DFT results

DFT-LDA gives the (0001) surface of hcp Rh (space group P63/mmc) (10.8 Å film) an electron work function of 5.6 eV. Experiment gives Rh (Fm-3m) a work function of 4.98 eV (thermionic emission).
vdW-DF predicts that the (100) surface of SrCu2Sb2 (space group P4/nmm) (4.6 Å film) has an electron work function of 4.0 eV.
DFT (r2SCAN) gives a (101̄0)-oriented film of MnPdGe (with a thickness of about 10 Å) an electron work function of 4.5 eV.
DFT (PBE) gives a (0 0 1)-oriented surface of monoclinic SnSi₂O₆ (space group C2/c, monoclinic) (film thickness 7.7 Å) an electron work function of 7.4 eV.
rev-vdW-DF2 predicts that a sheet of ZrTe5 (space group Cmcm) (1 layer) has an electron work function of 4.6 eV.
DFT (PBEsol) predicts that a (0 1 0)-oriented surface of orthorhombic CoNiSi₂ (space group Pmn2₁, orthorhombic) (film thickness 5.1 Å) has an electron work function of 5.0 eV.
PBEsol+D3 gives the (110) surface of SrB6 (space group Pm-3m) (5.9 Å film) (remark: doubtful) an electron work function of 4.8 eV. Experiment gives SrB6 (Pm-3m) a work function of 2.67 eV (Richardson constant 0.14 A/cm2K2).
DFT (PBEsol) gives the (001) surface of rock-salt TiN (space group Fm-3m) (12.6 Å film) an electron work function of 3.0 eV. Experimentally, TiN (Fm-3m) has a work function of 4.7 eV.
DFT (r2SCAN) predicts that a 2D sheet of rhombohedral MoSeTe (space group R3m, rhombohedral) (4 layers thick) (remark: doubtful) has an electron work function of 5.6 eV.
DFT (PBE) predicts that the (010) surface of Ta5NbC6 (space group C2/m) (14.3 Å film) has an electron work function of 4.1 eV.
DFT (PBE) predicts that the (010) surface of FeB4 (space group Pnnm) (10.6 Å film) has an electron work function of 5.8 eV.
rev-vdW-DF2 gives a (0 0 1)-oriented surface of monoclinic MgPt₂Al (space group P2₁, monoclinic) (film thickness 10.0 Å) an electron work function of 4.2 eV.
DFT (PBE) predicts that a (0 1 0)-oriented surface of orthorhombic Rb₂NiTe₂ (space group Immm, orthorhombic) (film thickness 16.3 Å) has an electron work function of 3.6 eV.
DFT (PBE) gives a (0 1 0)-oriented surface of rhombohedral CuAl₃ (space group R3̄m, rhombohedral) (film thickness 8.4 Å) an electron work function of 4.0 eV.
DFT (r2SCAN) predicts that a (1 1 0)-oriented surface of orthorhombic MnCoB₄ (space group Pmm2, orthorhombic) (film thickness 4.7 Å) has an electron work function of 5.1 eV.
DFT (PBEsol) gives a (001)-oriented film of Y₂Al₃As₂ (≈14-Å-thick layer with the outermost As substituted by Sb, indices in the ordered crystal's lattice basis) an electron work function of 4.0 eV.
DFT-LDA predicts that a (112̄0)-oriented surface of EuGe2-type CaSi₂ (space group P3̄m1, trigonal) (film thickness 5.8 Å) has an electron work function of 4.2 eV.
RPBE gives a (1 1 0)-oriented surface of monoclinic WMoSi₄ (space group C2/m, monoclinic) (film thickness 8.9 Å) an electron work function of 4.8 eV.
rVV10 predicts that a (112̄0)-oriented film of TiO (approximately 8 Å thick, with Co on the outermost Ti sites) has an electron work function of 4.6 eV.
DFT (PBE) gives a (1 1 0)-oriented surface of tetragonal CoPdNi (space group I4mm, tetragonal) (film thickness 9.2 Å) an electron work function of 4.6 eV.
r2SCAN+D3(BJ) predicts that a 2D sheet of orthorhombic TiMoTe₄ (space group Pmn2₁, orthorhombic) (1-layer) (remark: doubtful) has an electron work function of 5.1 eV.
DFT (PBE) gives the (010) surface of TiIrSi2 (space group P21/m) (8.0 Å film) an electron work function of 4.8 eV.
WC gives a (0001)-oriented film of Ti (approximately 12 Å thick, with Ta on the outermost Ti sites) an electron work function of 5.0 eV.
WC gives a (0 1 0)-oriented surface of monoclinic TiPtSi₂ (space group P2₁/m, monoclinic) (film thickness 5.6 Å) an electron work function of 4.3 eV.
DFT (PBE) predicts that a (0 0 1)-oriented surface of cubic ReSTe (space group F4̄3m, cubic) (film thickness 5.1 Å) has an electron work function of 4.7 eV.
DFT (PBEsol) gives a (1 1 0)-oriented surface of B2 CoAl (space group Pm3̄m, cubic) (film thickness 10.0 Å) an electron work function of 5.0 eV.
PBEsol+SOC predicts that a (0001)-oriented film of Zn (with a thickness of about 7 Å) has an electron work function of 4.5 eV.
DFT (r2SCAN) predicts that a (1 1 0)-oriented surface of tetragonal IrNiCuAl₃ (space group P4mm, tetragonal) (film thickness 8.4 Å) has an electron work function of 4.9 eV.
DFT (PBEsol) gives the (11-20) surface of RuRh (space group P-6m2) (5.4 Å film) an electron work function of 4.7 eV.
DFT (r2SCAN) predicts that a (112̄0)-oriented surface of trigonal Nb₂CN (space group P3m1, trigonal) (film thickness 4.9 Å) has an electron work function of 3.8 eV.
DFT (PBE) predicts that a (110)-oriented film of MnO (with a thickness of about 9 Å) (remark: not the ground state) has an electron work function of 3.4 eV.
PBE+D3(BJ) gives a 2D sheet of monoclinic NbSnS₄ (space group P2/m, monoclinic) (2 layers thick) an electron work function of 5.7 eV.